Simulation summary

HZO (HfZrO4) (P21/c)
functional: GGA-PBE
mean distance from Hf to its 6 nearest neighbours: 2.099 Å

HfPb2S6Zr (Pmc21)
functional: LDA
mean distance from Hf to its 6 nearest neighbours: 2.517 Å

HfMoSe8W2 (P1)
functional: r2SCAN+D3(BJ)
mean distance from Hf to its 6 nearest neighbours: 2.614 Å

C3HfTi2 (Immm)
functional: GGA-PBEsol
mean distance from Hf to its 6 nearest neighbours: 2.235 Å

CHf6N5 (C2/m)
functional: r²SCAN
mean distance from Hf to its 6 nearest neighbours: 2.267 Å